Calculated properties

With PBEsol, we obtain for FeCo [Pm-3m] (remark: doubtful: the cells may differ in a second way, such as a distortion that only some of them made, so their differences needn't come from the stated change) a magnetic moment per atom of 2.20 Bohr magnetons per atom. Experimentally, it has a saturation moment per atom of 2.4 μB (nearly complete atomic order).

Calculations on IrPt2NiSi4 [Pm] with SevenNet-0 (machine-learned potential) yield a formation energy of -0.66 eV atom⁻¹.